Simulation summary

Task: estimate the scalar-relativistic PBE0 result for an isolated pair of neutral C and Ir atoms (lowest electronic state found, head-on collision, by centre-of-mass energy) (remark: not checked against measurements; lacks spin-orbit coupling, which matters here).
Answer: distance of closest approach (at 1 eV) 1.261 Å, distance of closest approach (at 3 eV) 1.230 Å, distance of closest approach (at 10 eV) 1.151 Å, distance of closest approach (at 30 eV) 1.022 Å and distance of closest approach (at 100 eV) 0.834 Å

Q: What does scalar-relativistic CCSD(T) give for an isolated pair of neutral H and Br atoms (lowest electronic state found, head-on collision, by centre-of-mass energy) (remark: not checked against measurements)?
A: The distance of closest approach (at 1000 eV) is 0.1701 Å and the distance of closest approach (at 3000 eV) is 0.0887 Å.

Task: estimate the scalar-relativistic MP2 result for a two-atom system of uncharged Tc and Rh in free space (lowest electronic state found, head-on collision, by centre-of-mass energy) (remark: not checked against measurements; less sure, as one determinant describes the pair poorly).
Answer: distance of closest approach (at 300 eV) 0.908 Å

Task: estimate the scalar-relativistic Hartree-Fock result for an isolated pair of neutral W and Ir atoms (lowest electronic state found, head-on collision, by centre-of-mass energy) (remark: not checked against measurements; lacks spin-orbit coupling, which matters here).
Answer: distance of closest approach (at 3 eV) 1.935 Å, distance of closest approach (at 10 eV) 1.672 Å, distance of closest approach (at 30 eV) 1.457 Å and distance of closest approach (at 100 eV) 1.215 Å

Task: estimate the scalar-relativistic r²SCAN result for a two-atom system of uncharged Ga and Sr in free space (lowest electronic state found, head-on collision, by centre-of-mass energy) (remark: not checked against measurements).
Answer: distance of closest approach (at 1000 eV) 0.610 Å and distance of closest approach (at 3000 eV) 0.4257 Å

Q: What does scalar-relativistic Hartree-Fock give for a two-atom system of uncharged Cr and Ag in free space (lowest electronic state found, head-on collision, by centre-of-mass energy) (remark: not checked against measurements)?
A: The distance of closest approach (at 1000 eV) is 0.604 Å and the distance of closest approach (at 3000 eV) is 0.4216 Å.

Task: estimate the scalar-relativistic LDA result for a two-atom system of uncharged Cd and Ta in free space (lowest electronic state found, head-on collision, by centre-of-mass energy) (remark: not checked against measurements).
Answer: distance of closest approach (at 300 eV) 0.965 Å, distance of closest approach (at 1000 eV) 0.729 Å and distance of closest approach (at 3000 eV) 0.537 Å

Task: estimate the scalar-relativistic PBE0 result for a two-atom system of uncharged Al and Zn in free space (lowest electronic state found, head-on collision, by centre-of-mass energy) (remark: not checked against measurements).
Answer: distance of closest approach (at 1000 eV) 0.4567 Å and distance of closest approach (at 3000 eV) 0.3033 Å

Q: What does scalar-relativistic r²SCAN give for an isolated pair of neutral P and Ru atoms (lowest electronic state found, head-on collision, by centre-of-mass energy) (remark: not checked against measurements)?
A: The distance of closest approach (at 1000 eV) is 0.534 Å and the distance of closest approach (at 3000 eV) is 0.3641 Å.

Q: What does scalar-relativistic MP2 give for a two-atom system of uncharged Au and Tl in free space (lowest electronic state found, head-on collision, by centre-of-mass energy) (remark: not checked against measurements; lacks spin-orbit coupling, which matters here)?
A: The distance of closest approach (at 1 eV) is 2.019 Å, the distance of closest approach (at 3 eV) is 1.944 Å, the distance of closest approach (at 10 eV) is 1.790 Å, the distance of closest approach (at 30 eV) is 1.587 Å and the distance of closest approach (at 100 eV) is 1.317 Å.

Q: What does scalar-relativistic ωB97M-V give for a two-atom system of uncharged Sn and Pt in free space (lowest electronic state found, head-on collision, by centre-of-mass energy) (remark: not checked against measurements)?
A: The distance of closest approach (at 1000 eV) is 0.757 Å and the distance of closest approach (at 3000 eV) is 0.558 Å.

Q: What does scalar-relativistic MP2 give for a two-atom system of uncharged Cl and Ga in free space (lowest electronic state found, head-on collision, by centre-of-mass energy) (remark: not checked against measurements)?
A: The distance of closest approach (at 1000 eV) is 0.505 Å and the distance of closest approach (at 3000 eV) is 0.3345 Å.